Simulation summary

rev-vdW-DF2 gives SiFN(CH3)2* → N(CH3)2* + SiF* over the Si-terminated (011) facet of RhSi (MnP-type structure, b < a < c) (remark: this method missed its lab check; the top lies below the separated reactants or products) an ETS − EIS, with the adsorbed reactant as initial state of 0.64 eV. rev-vdW-DF2 gives bond scission in SiI2CH3* yielding SiICH3* + I* on hexagonal MoSi2(10-11) terminated by Si atoms (remark: this method missed its lab check; the surface itself rearranges) an ETS − EIS, with the adsorbed reactant as initial state of 0.15 eV.